Calculated properties

KSc2FeO6 (potassium scandium iron oxide) (No. 148); r²SCAN; bulk elastic modulus 108 GPa
InAl5As6 (C222); PET-OMAD-S (machine-learned potential); bulk elastic modulus 65 GPa
B2 MgLa (Pm-3m); r²SCAN; bulk elastic modulus 34 GPa
V5Si (vanadium silicide) (No. 65); PET-OMat-S (machine-learned potential); bulk elastic modulus 184 GPa